## adsorbate-free Ru (0001) facet, C atom (bonded to H, C and S, and to Ru of the surface; one of 2 alike) of intact adsorbed thiophene, adsorbed at an areal density of 0.99/nm²
r2SCAN ΔSCF on r2SCAN+rVV10 geometries results
remark: its lab check passed, but had no case like this; at best metastable, as a reacted form is lower
C 1s XPS peak position on a Fermi-referenced binding-energy scale calibrated with one measured line: 284.45 eV

## alpha-Al2O3 (R-3c), N on O's site, charge +2, spin 1/2, about C1 symmetry, nucleus: O with 4 Al at 1.85 to 2.01 Å, 2.41 Å from the atom with the most spin
r2SCAN on HSE06 geometries results
¹⁷O quadrupolar coupling constant C_Q: 2.04 MHz
spin-up minus spin-down electron count in the atom's Voronoi cell: 0.090 electrons

## GeH3-H oxidation at the Ge-H bond (oxidant: H2O2, solvent: water), 3 additional explicit water molecules, 1 M etchant, single-step oxidation
ωB97M-V/C-PCM//B3LYP-D4 results
remark: this method missed its lab check; the change with temperature is unreliable; B3LYP-D4 and ωB97M-V disagree, so the saddle may be misplaced; probably too high, as this functional overestimates saddles with a long O-O bond; ωB97M-V's barriers for Ge and SiGe are far above those from measured etch rates
log10 of the pseudo-first-order Eyring rate constant per bond in s⁻¹ at 80 °C and 1 mol/L etchant: -14.2

## amorphous Ga-Zn oxide (Ga:Zn = 5:1), O atom (neighbours Ga at 1.84 Å (which has 3 O), Zn at 1.87 Å (4 O), Ga at 1.94 Å (5 O); 2.63 Å from the defect) at an O vacancy (charge +1; the missing O was bonded to 2 Ga and 1 Zn; nearest metals Ga at 1.6 Å, Zn at 2.0 Å, Ga at 2.5 Å, Ga at 2.8 Å and Ga at 3.2 Å)
DFT-r2SCAN results
remark: not checked against measurements; a learned potential made the glass; this form is never the stable one in HSE06
oxygen-17 isotropic hyperfine coupling (HFC): -76.7 MHz
¹⁷O hyperfine principal value (smallest in magnitude): -66.8 MHz
intermediate-magnitude principal component of the oxygen-17 hyperfine interaction: -67.6 MHz
principal ¹⁷O hyperfine coupling constant of largest magnitude: -95.6 MHz

## germanium-doped SnO2 (P42/mnm) with [Ge_Sn] = 8.6×10²⁰ cm⁻³ (3.12% of that sublattice), neutral dopants in a periodic supercell, undoped r2SCAN lattice parameters, without SOC
DFT-r2SCAN results
remark: the same calculation in HSE06 missed its lab check
calculated bandgap shift upon doping, measured between the host-like band edges: -0.104 eV

## substitutional Sn impurity at a lattice site 3.8 Å beneath the (100) surface of Ir
RPBE on rescaled rev-vdW-DF2 geometries results
remark: the same calculation in rev-vdW-DF2 missed its lab check on pure metals; the real surface reconstructs, unlike this one
Sn-for-Ir substitution energy vs. α-Sn(s) and Ir(s): 0.75 eV

## gas-phase dissociative electron attachment e⁻ + SnH3(iPr) → SnH2(iPr) + H⁻
ωB97M-V//ωB97X-D3(BJ) results
remark: not checked against measurements
E_th (thermochemical, 0 K): 2.44 eV

## β-Mo2N(001) surface reaction Mo(NH)Br2(ad) + H(ad) → Mo(NH)Br(ad) + HBr(ad) (Mo/N termination)
optB88-vdW//rev-vdW-DF2 results
remark: the same calculation in rev-vdW-DF2 missed its lab check; close to its periodic image, so may depend on the cell's size; probably too high; no saddle, and the path may rise further
energy of the highest point on the proposed path relative to the reactants adsorbed separately: 2.13 eV

## amorphous multicomponent oxide with In, Ga and Zn cations in a mole ratio of 1:2:1, O atom (bonded to 2 Ga and 2 Zn at 1.89 to 2.32 Å), sample 4, generated by quenching, no defect introduced
DFT-r2SCAN results
remark: such values missed their lab check; a learned potential made the glass
oxygen-17 quadrupolar coupling C_Q: 2.95 MHz
asymmetry parameter of the nuclear quadrupole interaction: 0.53

## a-InGaZnO4 (cooling rate 270 K/ps), O atom (bonded to 1 In, 1 Ga and 1 Zn; 3.16 Å from the defect) at interstitial H (charge -1; as H on metal; nearest metals Zn at 1.6 Å, Ga at 2.4 Å, Ga at 2.6 Å, Zn at 3.3 Å and Zn at 3.4 Å)
LAK on r2SCAN geometries results
remark: such values missed their lab check; a learned potential made the glass; usually not the lowest form at this charge; includes a lasting rearrangement of the glass
oxygen-17 quadrupolar coupling C_Q: 4.74 MHz

## aqueous oxidation of the Si-Si bond of SiH2-SiH2 in the ring SiH2(SiH2)3 (a cluster model of amorphous silicon) by peracetic acid, 3 extra explicit H2O, [etchant] = 1 M, multistep oxidation pathway
PBE0-D3(BJ)/SMD//B3LYP-D4 results
remark: this method missed its lab check; in ωB97M-V/SMD it lies below a neighboring minimum, so is no barrier from that side
Gibbs free energy of the first transition state (Si-O bond formation and 2 H transfers) relative to the separated reactants at 25 °C: 69.6 kJ/mol

## amorphous SiCN:H with a hydrogen content of 21 at.% (simulation cell Si46N32C26H28), reaction Si-C + H2O → Si-OH + H-C of one molecule with one Si-C bond, lowest value found among bonds of this type
PBE0-D3(BJ) on r2SCAN+rVV10 geometries results
remark: the same calculation in r2SCAN+rVV10 missed its lab check on reaction energies; the glass is a bond-switching model; this glass's gap and easiest reactions may be those of defects
product-state energy with the free molecule plus empty glass as the zero of energy (negative = more stable): -1.75 eV

## amorphous indium-gallium oxide (1:1 In:Ga), In atom (with a share of the trapped electrons; neighbours O at 2.10, 2.17, 2.31 and 2.37 Å; nearest metal In at 2.78 Å; 2.68 Å from the defect) at interstitial H (charge -1; as a hydroxyl; nearest metals Ga at 2.5 Å, In at 2.7 Å, Ga at 2.8 Å, In at 3.1 Å and Ga at 3.3 Å)
DFT-r2SCAN results
remark: a learned potential made the glass; it may ionize in a larger cell; metals trap two of the electrons, and in HSE06 such forms are almost never as stable as charge +1; includes a lasting rearrangement of the glass
Δn_s in the atomic sphere relative to the same atom without the defect: 0.17

## gas-phase reaction CH3C(CH2)NCH2 → CH2CNCH2 + CH3
r2SCAN-D4//PBE0-D3(BJ) results
remark: not checked against measurements
molar enthalpy of reaction at 298 K: 315.2 kJ/mol

## phosphorus-substituted AlN in the wurtzite structure at an anion-site concentration of 4.17%, variable-cell relaxation to zero stress, Al48P2N46 supercell
DFT-HSE06 results
static dielectric constant in the c-plane, strain-clamped: 8.06
low-frequency dielectric constant for E ∥ c, clamped cell: 9.86

## Cl-doped amorphous In-Zn-O (one Cl_O, In:Zn = 1:2), O site whose first shell was Zn (1.92, 1.99, 2.08 Å) and In (2.10 Å), electron chemical potential at the CBM, atomic chemical potentials set by ½Cl2 and ½O2
DD-PBE0 results
remark: a learned potential made the glass; not checked against measurements; one site in one model
formation energy at charge +1: 1.59 eV

## Al5Mo (R-3c), jump of one host Al atom into a neighboring Al vacancy, 2.79 Å jump with fractional vector -0.66, -0.34, 0, from the 18e Al site to an equivalent one
PBEsol + a wind-force scattering model results
remark: the same calculation in r2SCAN missed its lab check; its sign is often wrong in transition metals
electromigration wind-force coefficient K, Z*_wind × ρ, with j parallel to the jump vector (negative = force in the direction of electron flow): -28 μΩ-cm

## layer of atomically adsorbed chlorine on the (010) face of NiSi terminated by Ni and Si (indexed with b < a < c), A = 1.16 nm²
optB88-vdW//rev-vdW-DF2 results
remark: not checked against measurements
mean reaction energy per adsorbate for forming the adlayer from Cl2(g), at 11.3 nm⁻²: -1.58 eV

## otherwise chlorine-terminated Si(001) 2x1 surface, reaction PH2C(CH3)3(g) → PHC(CH3)3* + H* (dissociative adsorption) at the two atoms of one dimer (bare Si and bare Si), surface supercell of 2.36 nm²
transition-state theory on rev-vdW-DF2//r2SCAN+rVV10 results
remark: r2SCAN+rVV10 missed its lab check on barriers
log10 of the rate constant in s⁻¹ from the adsorbed state at 400 °C: 6.9
log10 of the rate constant in s⁻¹ from the adsorbed state at 600 °C: 8.3
log10 of the rate constant in s⁻¹ from the adsorbed state at 800 °C: 9.2
log10 of the rate constant in s⁻¹ from the adsorbed state at 1000 °C: 9.8

## acac_ad + HCOOH_ad → Hacac_ad + HCOO_ad on the (0001) surface of Co, Hacac: acetylacetone (enol), acac: acetylacetonate
harmonic transition-state theory on r2SCAN+rVV10//rev-vdW-DF2 results
remark: the same calculation in rev-vdW-DF2 missed its lab check on barriers
base-10 logarithm of the per-site forward rate constant in s⁻¹ at 200 °C and unit coverages: 7.0
base-10 logarithm of the per-site forward rate constant in s⁻¹ at 300 °C and unit coverages: 7.9
base-10 logarithm of the per-site forward rate constant in s⁻¹ at 400 °C and unit coverages: 8.5
base-10 logarithm of the per-site reverse rate constant in s⁻¹ at 300 °C and unit coverages: 8.7

## beta-silicon nitride, Re incorporated on the Si sublattice (ReSi), total magnetic moment 2 μB for q = -5 and 1 μB for q = -6
DFT-r2SCAN results
remark: an unsure charge correction; such barriers missed their lab check, and real ones can be far lower
ΔE_b for electron capture, q = -5 (classical, from potential energy curves along the configuration coordinate): 0.14 eV
Marcus electron-capture barrier, q = -5: 0.13 eV

## Rh-on-Rh(111) thermal ALD (Rh(C5H4Et)(cod) → H2O), doses: 10 Pa for 2 s then 100 Pa for 10 s, with 5 s purges, cod: 1,5-cyclooctadiene
a mean-field microkinetic model on r2SCAN+rVV10//rev-vdW-DF2 (worse than guessing on published processes) results
remark: this model missed its lab check; the model has no sink for the precursor's carbon, so any that stays limits growth; the slab's lower magnetic state isn't used; near this end, deposition starts late, within 200 more cycles; near this end, the cycles swing, perhaps falsely, and their mean is taken
lower limit of the ALD temperature window (scanned from 50 to 400 °C): 375 °C

## amorphous WO3, OH coverage 4.1 nm⁻² (native WOx model), reaction Hf(NMe2)4 → Hf(NMe2)3* + NMe2* (Hf(NMe2)4 = tetrakis(dimethylamido)hafnium), supercell area of 1.46 nm²
r2SCAN+rVV10 results
remark: this method missed its lab check on barriers; a lower path may exist; one patch of a glass that a learned potential made
reaction barrier from the adsorbed state: 0.31 eV
TS energy relative to separated reactants: -1.65 eV

## C (Fd-3m), O on C's site, charge -1, 1 unpaired electron, no free-carrier scattering, 1e20 defects/cm³
r2SCAN + T-matrix and Boltzmann transport results
remark: this method missed its lab check on dopants that give free carriers; leaves out scattering by the defect's spin or reorientation; rough, as its spin state depends on the k-points
average rate of phonon scattering by defects at 4 THz: 0.44 ns⁻¹
average rate of phonon scattering by defects at 6 THz: 2.9 ns⁻¹
average rate of phonon scattering by defects at 8 THz: 17 ns⁻¹
average rate of phonon scattering by defects at 12 THz: 190 ns⁻¹
average rate of phonon scattering by defects at 16 THz: 140 ns⁻¹
average rate of phonon scattering by defects at 24 THz: 110 ns⁻¹